1. Ag2YInTe4 (silver yttrium indium telluride) [P2221], 2 + 2 superlattice: DFT (LDA) crystal density 5.879 g/cc, average distance from each atom to its closest neighbor 2.743 Å, unit-cell parameter a 6.433 Å, cell length b 12.98 Å, lattice parameter c 6.288 Å, mean separation ⟨d⟩ between indium and its 4 closest neighbors 2.777 Å
2. Pd2Ni2SiGe3 [Pm], 2 + 2 superlattice: DFT-r2SCAN crystal density 8.289 g/cc, average distance from each atom to its closest neighbor 2.388 Å, unit-cell parameter a 6.020 Å, cell length b 3.483 Å, lattice parameter c 11.01 Å, ∠(a, c) of the conventional cell 90.00 °
3. Pb2Sn2Se2TeS [P4/mmm], 1 + 1 superlattice: DFT-r2SCAN crystal density 6.907 g/cc, average distance from each atom to its closest neighbor 2.993 Å, unit-cell parameter a 4.359 Å, lattice parameter c 12.27 Å, mean separation ⟨d⟩ between tellurium and its 6 closest neighbors 3.130 Å, mean separation ⟨d⟩ between sulfur and its 6 closest neighbors 3.024 Å
4. BeBrCl [Pccm], 2 + 2 superlattice: PBE+D3(BJ) crystal density 2.835 g/cc, average distance from each atom to its closest neighbor 2.108 Å, unit-cell parameter a 5.402 Å, cell length b 10.13 Å, lattice parameter c 5.325 Å, mean separation ⟨d⟩ between bromine and its 2 closest neighbors 2.180 Å
5. Ru4Ir2CoNi [P4/mmm], 1 + 1 superlattice: DFT-PBE crystal density 14.20 g/cc, average distance from each atom to its closest neighbor 2.630 Å, unit-cell parameter a 3.719 Å, lattice parameter c 7.665 Å, mean separation ⟨d⟩ between cobalt and its 12 closest neighbors 2.648 Å, mean separation ⟨d⟩ between nickel and its 12 closest neighbors 2.665 Å
6. SnGeTeSe [Cm], 2 + 2 superlattice: DFT-PBE crystal density 5.815 g/cc, average distance from each atom to its closest neighbor 2.809 Å, unit-cell parameter a 7.712 Å, cell length b 4.249 Å, lattice parameter c 14.15 Å, ∠(a, c) of the conventional cell 101.4 °
7. PdRh intermetallic [R-3m], 2 + 2 superlattice: DFT-PBEsol crystal density 12.41 g/cc, average distance from each atom to its closest neighbor 2.664 Å, unit-cell parameter a 2.709 Å, lattice parameter c 26.45 Å, mean separation ⟨d⟩ between palladium and its 12 closest neighbors 2.724 Å, mean separation ⟨d⟩ between rhodium and its 12 closest neighbors 2.688 Å
8. Ba2ZrPbO6 (barium zirconium lead oxide) [P4/mmm], 2 + 2 superlattice: DFT-PBE crystal density 7.057 g/cc, average distance from each atom to its closest neighbor 2.305 Å, unit-cell parameter a 4.287 Å, lattice parameter c 17.14 Å, mean separation ⟨d⟩ between zirconium and its 6 closest neighbors 2.125 Å, mean separation ⟨d⟩ between lead and its 6 closest neighbors 2.161 Å
9. AlGaP2 (aluminum gallium phosphide) [P3m1], 2 + 2 superlattice: DFT-PBE crystal density 3.158 g/cc, average distance from each atom to its closest neighbor 2.381 Å, unit-cell parameter a 3.884 Å, lattice parameter c 12.77 Å, mean separation ⟨d⟩ between aluminum and its 4 closest neighbors 2.382 Å, mean separation ⟨d⟩ between gallium and its 4 closest neighbors 2.386 Å
10. FeHgSb2 [P-3m1]: DFT-PBEsol crystal density 9.640 g/cc, average distance from each atom to its closest neighbor 2.667 Å, unit-cell parameter a 4.260 Å, lattice parameter c 5.478 Å, mean separation ⟨d⟩ between mercury and its 8 closest neighbors 2.959 Å
11. PdPtTe2Se2 [P2/m], 1 + 1 superlattice: PBE+D3(BJ) crystal density 9.017 g/cc, average distance from each atom to its closest neighbor 2.596 Å, unit-cell parameter a 4.987 Å, cell length b 3.882 Å, lattice parameter c 6.801 Å, ∠(a, c) of the conventional cell 91.50 °
12. NbTaAsP [Pmn21], 2 + 2 superlattice: DFT-PBE crystal density 9.387 g/cc, average distance from each atom to its closest neighbor 2.561 Å, unit-cell parameter a 3.428 Å, cell length b 6.758 Å, lattice parameter c 11.60 Å, mean separation ⟨d⟩ between niobium and its 6 closest neighbors 2.587 Å
13. HfGeSi4C6 [P3m1], 1 + 1 superlattice: DFT-PBE crystal density 5.142 g/cc, average distance from each atom to its closest neighbor 1.928 Å, unit-cell parameter a 3.193 Å, lattice parameter c 15.93 Å, mean separation ⟨d⟩ between germanium and its 4 closest neighbors 1.983 Å, mean separation ⟨d⟩ between hafnium and its 4 closest neighbors 2.122 Å
14. CsRbO2 (cesium rubidium oxide) [Pmmm], 2 + 2 superlattice: DFT-PBEsol crystal density 4.422 g/cc, average distance from each atom to its closest neighbor 2.177 Å, unit-cell parameter a 4.229 Å, cell length b 6.159 Å, lattice parameter c 14.44 Å, mean separation ⟨d⟩ between rubidium and its 6 closest neighbors 2.842 Å
15. zinc-blende SiGe, 1 + 1 superlattice: DFT-PBE crystal density 3.783 g/cc, average distance from each atom to its closest neighbor 2.430 Å, unit-cell parameter a 5.613 Å, mean separation ⟨d⟩ between silicon and its 4 closest neighbors 2.430 Å, mean separation ⟨d⟩ between germanium and its 4 closest neighbors 2.430 Å
16. Ti2AlSb (titanium aluminum antimonide) [Pmmm]: DFT-PBE crystal density 5.701 g/cc, average distance from each atom to its closest neighbor 2.853 Å, unit-cell parameter a 3.945 Å, cell length b 4.124 Å, lattice parameter c 4.377 Å, mean separation ⟨d⟩ between antimony and its 12 closest neighbors 2.936 Å